Crystal, Space group, Case, Functional, Result
IrLaGe2Si (100) surface, I4mm, d_slab = 8.8 Å, HSE06, theoretical energy band gap 0.0 eV
SnHfNb2S8, P2/m, "neutral Sn-on-Nb antisite (site 1 of 2), 24-atom cell, from the pure elements", r2SCAN+D3(BJ), E_f 2.0 eV